The reaction O-H* + O-Si(nPr)Cl2* → (O)2Si(nPr)Cl* + HCl (later ligand exchange; following O-H* + Si(nPr)Cl3 → O-Si(nPr)Cl2* + HCl; the grafted Si is bonded to one O of the surface) on amorphous SiO2 surface bearing 4.1 OH groups per nm² (surface supercell of 1.45 nm²) was studied in rev-vdW-DF2//r²SCAN+rVV10 (remark: r2SCAN+rVV10 missed its lab check on barriers; a higher saddle may lie on the way; one patch of a glass that a learned potential made), where its activation barrier equals 1.28 eV and its reverse barrier (from the adsorbed products) equals 1.00 eV.